First-principles data

Calculations on Ga₆Ti in P6₃/mmc with DFT (r2SCAN) yield a wavelength (dip in reflectance) of 410 nm and a reflectance (dip in reflectance) of 57 %.
Calculations on AlCa₃GaSn₂ in Imm2 with DFT (r2SCAN) yield an elastic constant (C44) of 18.6 GPa, an elastic constant (C55) of 33.4 GPa and an elastic constant (C66) of 32.3 GPa.
With DFT (r2SCAN), we obtain for Al₃IrMg₂ in R-3m an absorption of a small sphere in water (400 to 700 nm) of 15 μm²/μm³ and an absorption of a small sphere in water (700 to 1350 nm) of 4.3 μm²/μm³.
With DFT (r2SCAN), we obtain for NaP₂S₆Sc in Fdd2 a distance to the next valence band of 0.00 eV.
Calculations on Mg3Pd12Bi in P4/mmm with DFT (r2SCAN) yield a unscreened plasma energy of free electrons of 3.63 eV, a least unscreened plasma energy over polarisations of 3.39 eV, a plasmonic quality −ε1/ε2 at 633 nm of 0.24, a sunlight absorbed by an opaque piece of 35 %, a daylight through a 10 nm film of 21 % and a width of hyperbolic range of 0.00 eV.
With r2SCAN+U, we obtain for Ag₃Ni₃O₈Pd in C2/m an electrons per atom (filled shells, Ag 4d) of 9.7, a band centre from the Fermi level (filled shells, Ag 4d) of -3.49 eV, an electrons per atom (filled shells, Ni 3d) of 8.1, a band centre from the Fermi level (filled shells, Ni 3d) of -3.67 eV, an electrons per atom (filled shells, Pd 4d) of 7.8 and a band centre from the Fermi level (filled shells, Pd 4d) of -4.40 eV.
With DFT (r2SCAN), we obtain for LiTiO(PO4) in P-1 a mean electron effective mass of 6.40 electron masses.
Calculations on CuH₂Ti₂ in I4/mmm with DFT (r2SCAN) yield a quadrupole coupling size (Cu) of 21.2 MHz, a highest NQR line (Cu) of 10.6 MHz, a field gradient Vzz (H) of -0.13 ×10²¹ V/m², a field gradient's asymmetry (H) of 0.00, a quadrupole coupling size (H) of 0.0087 MHz and a highest NQR line (H) of 0.0065 MHz.